DFT results

[DFT-PBEsol] PdAlO2 (R-3m, no. 166): lowest optical phonon frequency at Γ (imaginary shown as negative) = 174.4 cm⁻¹